Simulation summary

orthorhombic Sr3LaTaAl3O12 in Amm2, substitutional Ga impurity at the Al site (site 2 of 2), 1 in 6 by DFT-PBEsol → mean density of states in a window of roughly ±0.4 eV centred on EF 0.448 states/eV per atom
triclinic In2AlBSb4 in P1, neutral In vacancy (site 1 of 2), 32-atom cell by HISS → mean density of states in a window of roughly ±0.4 eV centred on EF 0.178 states/eV per atom
cubic KBaTa2O6 in Fm-3m, neutral native K interstitial, 30-atom cell by DFT-PBEsol → mean density of states in a window of roughly ±0.4 eV centred on EF 0.181 states/eV per atom
Nb2W2S5Se3 in Pm, Cl substituting for S (site 2 of 5), 1 in 10 by rVV10 → mean density of states in a window of roughly ±0.4 eV centred on EF 0.463 states/eV per atom
tetragonal Fe4PdPt4 in I4/mmm by DFT (r2SCAN) → mean density of states in a window of roughly ±0.4 eV centred on EF 0.781 states/eV per atom, spin polarization near the Fermi level -57.26 %, maximum local spin moment 3.327 Bohr magnetons, E_mix (ref. Fe4Pd5 and Fe4Pt5, both I4/mmm) -3.080 meV atom⁻¹
cubic PtPdAuBi in F-43m, neutral Bi vacancy, 32-atom cell by TM (remark: doubtful) → mean density of states in a window of roughly ±0.4 eV centred on EF 0.469 states/eV per atom
orthorhombic Ag2In in Pnma by hybrid DFT (HSE06) → mean density of states in a window of roughly ±0.4 eV centred on EF 0.246 states/eV per atom
orthorhombic CsTlTcFCl5 in Imm2 by mBEEF (remark: doubtful: the average over energy may be far from the value at the Fermi level itself, and can even change the other way) → mean density of states in a window of roughly ±0.4 eV centred on EF 0.880 states/eV per atom
hexagonal BaZnSn in P63/mmc, substitutional Ga impurity at the Zn site, 1 in 8 by r2SCAN+SOC → mean density of states in a window of roughly ±0.4 eV centred on EF 0.350 states/eV per atom
hexagonal Y5Ge3 in P63/mcm, substitutional K impurity at the Y site (8-fold site), 1 in 20 by DFT (r2SCAN) → mean density of states in a window of roughly ±0.4 eV centred on EF 0.452 states/eV per atom
orthorhombic TaVFe in Imma by DFT (r2SCAN) → mean density of states in a window of roughly ±0.4 eV centred on EF 1.055 states/eV per atom, GH 87.57 GPa, Young's modulus E in the Hill approximation 234.8 GPa, isotropic Poisson ratio (VRH) 0.341, longitudinal wave velocity of the polycrystalline aggregate 5.568 km s⁻¹, shear sound speed (polycrystalline) 2.737 km s⁻¹
monoclinic TaMoAs4 in Cm by BEEF-vdW → mean density of states in a window of roughly ±0.4 eV centred on EF 0.456 states/eV per atom
rhombohedral Hf3Zr2C4N in R-3m by DFT-PBEsol (remark: doubtful: it relaxed to a cell whose proportions differ from the given one's by over 8%) → mean density of states in a window of roughly ±0.4 eV centred on EF 0.174 states/eV per atom
trigonal Mg6Rh2Pt in P-3m1, substitutional Ni impurity at the Rh site, 1 in 8 by DFT (r2SCAN) → mean density of states in a window of roughly ±0.4 eV centred on EF 0.330 states/eV per atom
trigonal IrGe4 in P3121 by TM → mean density of states in a window of roughly ±0.4 eV centred on EF 0.237 states/eV per atom
cubic V6WGe in Pm-3, neutral vanadium on the Ge site, 32-atom cell by hybrid DFT (HSE06) → mean density of states in a window of roughly ±0.4 eV centred on EF 0.678 states/eV per atom
YPt2B2C in I4/mmm by AM05 → mean density of states in a window of roughly ±0.4 eV centred on EF 0.317 states/eV per atom
ScNi2Ag in P4/mmm, Ti substituting for Sc, 1 in 8 by hybrid DFT (HSE06) → mean density of states in a window of roughly ±0.4 eV centred on EF 0.432 states/eV per atom
tetragonal NbRh in P4/mmm, substitutional Hf impurity at the Nb site, 1 in 16 by hybrid DFT (HSE06) → mean density of states in a window of roughly ±0.4 eV centred on EF 0.682 states/eV per atom
U2Co3Si in P63/mmc by BEEF-vdW → mean density of states in a window of roughly ±0.4 eV centred on EF 1.458 states/eV per atom, spin polarization near the Fermi level 31.54 %, maximum local spin moment 1.177 Bohr magnetons
orthorhombic Ru2CoAl3 in Fmmm, substitutional Ga impurity at the Al site (next to 2 Co and 6 Ru), 1 in 12 by DFT-PBEsol → mean density of states in a window of roughly ±0.4 eV centred on EF 0.690 states/eV per atom
TaNb2WS8 in R3m by HSEsol → mean density of states in a window of roughly ±0.4 eV centred on EF 0.441 states/eV per atom
tetragonal LaAg2Si2 in I4/mmm by r2SCAN+SOC → mean density of states in a window of roughly ±0.4 eV centred on EF 0.256 states/eV per atom
tetragonal YSi3 in I4/mmm by DFT (LDA) → mean density of states in a window of roughly ±0.4 eV centred on EF 0.375 states/eV per atom
tetragonal MnIr3 in I4/mmm, neutral Ir on the Mn site, 32-atom cell by BEEF-vdW → mean density of states in a window of roughly ±0.4 eV centred on EF 0.947 states/eV per atom, spin polarization near the Fermi level 3.23 %, net μ_spin per cell 2.399 Bohr magnetons, maximum local spin moment 2.885 Bohr magnetons
rhombohedral Ca2Rh3Ni in R-3m, substitutional Pt impurity at the Ni site, 1 in 4 by DFT (LDA) → mean density of states in a window of roughly ±0.4 eV centred on EF 0.941 states/eV per atom
orthorhombic Sc7Te in Cmcm, substitutional I impurity at the Te site, 1 in 4 by SG4 → mean density of states in a window of roughly ±0.4 eV centred on EF 1.321 states/eV per atom
rhombohedral Mg3Ag4Al in R-3m by r2SCAN+D3(BJ)-ATM → mean density of states in a window of roughly ±0.4 eV centred on EF 0.248 states/eV per atom
orthorhombic CrMoFe in Cmmm by DFT-PBEsol → mean density of states in a window of roughly ±0.4 eV centred on EF 0.827 states/eV per atom, spin polarization near the Fermi level 3.97 %, maximum local spin moment 2.293 Bohr magnetons
orthorhombic AuAsTe in Pnma, neutral Te vacancy, 24-atom cell by DFT (r2SCAN) → mean density of states in a window of roughly ±0.4 eV centred on EF 0.335 states/eV per atom
hexagonal Cu3Sn in P63/mmc by HISS → mean density of states in a window of roughly ±0.4 eV centred on EF 0.199 states/eV per atom
L12 TaIr3 in Pm-3m by TM → mean density of states in a window of roughly ±0.4 eV centred on EF 0.389 states/eV per atom